Within rev-vdW-DF2, an ordered monolayer of the carboxylic acid C12H25NO2 (R-COOH → RCOO* + ½ H2, R = 11-aminoundecyl) on pristine Rh(111) (5.36 molecules per nm², 1 per cell) (remark: this kind of calculation missed its lab check) is found to have a monolayer thickness (from the uncoated surface's top atom to the molecules', not counting H) of 17.9 Å.

Within GGA-PBEsol, an adsorbed iron cluster of 6 atoms on clean GaN(10-10) (lowest form found, unreacted with the surface) (remark: the same calculation in r2SCAN+rVV10 missed its lab check; a larger cell may hold a lower, longer shape; the flat form isn't level) is found to have an energy per atom relative to the bulk metal of 1.50 eV, a binding energy per atom against free atoms (positive if bound) of 4.15 eV and an energy to split into adsorbed clusters of 3 and 3 atoms of 1.51 eV.

Within r²SCAN, Br trapped at a vacancy of Al in Ru2Al3 (I4/mmm) (the lowest of the inequivalent Al sites, Br next to 5 Ru and 5 Al) (remark: not checked against measurements; the small cell strains the interstitial, raising its energy) is found to have a binding energy of interstitial Br to the vacancy (positive if they attract, without zero-point energy) of 6.04 eV and a binding energy of interstitial Br to the vacancy (positive if they attract, with zero-point energy) of 6.05 eV.

Within r2SCAN+rVV10, a Cl atom (bonded to 2 Zr of the surface) of reacted SiH3Cl (split into SiH3 (on O) and Cl (on Zr)) on bare monoclinic ZrO2(-111) (coverage 0.75 per nm²) (remark: other products may be lower) is found to have a shortest bond length Cl-Zr (to the surface) of 2.59 Å, a longest bond length Cl-Zr (to the surface) of 3.00 Å and a height above the adsorbate-free surface's top heavy atom of 0.9 Å.

An N atom (bonded to 3 Si at 1.78 to 1.80 Å; 2.8 Å from the defect's centre; 1.0 Å into the 4H-SiC from the interface at the C face (000-1) of 4H-SiC) at interstitial H (charge -1; 0.5 Å into the amorphous SiO2 from the interface at the C face (000-1) of 4H-SiC) in a stack of nitrided SiO2 film on the polar 4H-SiC surfaces was studied in r2SCAN ΔSCF on HSE06 geometries (remark: atoms' shifts narrowly missed their lab check; one small model of the interface; its carriers may lie in a trap of the stack's own; the H stays a proton, with its electrons on the stack's own atoms), where its core-level N 1s binding energy (from the valence band maximum of 4H-SiC, calibrated to one measured line) equals 396.04 eV.

The reaction O-Mn(C5H5)* + H2S → O-Mn(SH)* + CpH (co-reactant's ligand exchange; following O-H* + MnCp2 → O-Mn(C5H5)* + CpH; the grafted Mn is bonded to one O and one OH of the surface) on low-cristobalite SiO2(101) with 4.9 single silanol groups per square nanometre (1.63 nm² cell) was studied in transition-state theory on rev-vdW-DF2//r2SCAN+rVV10 (remark: r2SCAN+rVV10 missed its lab check on barriers; the reference surface isn't in its lowest form; the reference surface relaxed to a lower form), where its log10 of the rate of crossing the barrier in s⁻¹ (from the gas at 1 Torr, per free site, 100 °C) equals 3.7, its log10 of the rate of crossing the barrier in s⁻¹ (from the gas at 1 Torr, per free site, 200 °C) equals 3.3, its log10 of the rate of crossing the barrier in s⁻¹ (from the gas at 1 Torr, per free site, 300 °C) equals 3.1, its log10 of the rate of crossing the barrier in s⁻¹ (from the gas at 1 Torr, per free site, 400 °C) equals 3.0, its log10 of the rate constant of crossing the barrier in s⁻¹ (from the adsorbed state, 100 °C) equals 8.7 and its log10 of the rate constant of crossing the barrier in s⁻¹ (from the adsorbed state, 200 °C) equals 9.4.

One impact of a neutral 50 eV Ne atom on bare Si(100) p(2x2) slab with tilted dimers (incident along the normal, aimed at a point 0.1 Å from the highest Si atom, on a line that passes 0.10 Å from Si at the top and 1.82 Å from Si 1.4 Å below the top, slab at 0 K, depths below the host's highest atom, negative above it) was studied in r2SCAN molecular dynamics (remark: the pseudopotentials make the closest collision's repulsion too low; one trajectory, not a mean), where its kinetic energy of the slab (at 31.1 fs) equals 37.63 eV, its kinetic energy of the slab (at 45.6 fs) equals 28.70 eV, its kinetic energy of the slab (at 86.4 fs) equals 14.89 eV and its kinetic energy of the slab (at 506.5 fs) equals 4.59 eV.

Within binary-encounter-Bethe (BEB) theory on G0W0 levels//ωB97X-D3(BJ), gaseous MeNHNH2 (name: methylhydrazine) (remark: not checked against measurements) is found to have a total electron-impact ionization cross section at 10 eV of 0.0482 Å², a total electron-impact ionization cross section at 12 eV of 0.473 Å², a total electron-impact ionization cross section at 15 eV of 1.17 Å², a total electron-impact ionization cross section at 20 eV of 2.85 Å², a total electron-impact ionization cross section at 30 eV of 5.49 Å² and a total electron-impact ionization cross section at 50 eV of 7.84 Å².

Within PBEsol on HSE06 geometries, the As-Ga pair (As_Ga–Ga_As) in GaAs (charge -1, spin 1/2, about C3v symmetry, nucleus: Ga with 4 As at 2.44 to 2.46 Å, 2.46 Å from the atom with the most spin, mean of 6 alike) (remark: this charge is never the stable one; rough, as it's sensitive to the k-mesh; the isotropic part lacks core polarization) is found to have an isotropic ⁶⁹Ga hyperfine coupling a of 46.8 MHz and an axial ⁶⁹Ga hyperfine coupling b (A∥ = a + 2b) of 2.28 MHz.

a •Si≡SiO2 dangling-bond center close to the interface between SiO2 and (110)-oriented Si0.75Ge0.25 biaxially strained to Si (1.4 Å into the amorphous SiO2 from interface 1, total charge 0, reaction: Si-Cl + H2O → Si-OH + HCl) was studied in r2SCAN+rVV10 (remark: one path at one site in one model; a higher saddle may be missing; not checked against measurements), where its energy of the transition state relative to the neutral passivated site alone and H2O in the gas equals 0.55 eV.

Within RPBE//rev-vdW-DF2, adsorbed BF + adsorbed H → adsorbed HF + adsorbed B over Pt(111) (remark: not checked against measurements) is found to have a reaction energy (each species adsorbed separately) of 2.08 eV.

Within rev-vdW-DF2, cyclo[CH2CH2CHCHCH] adsorbate on the Al/Cu-terminated (101) surface of the θ phase of CuAl2 (remark: this method missed its lab check) is found to have a formation energy (against CH4(g) and H2(g)) of 4.68 eV.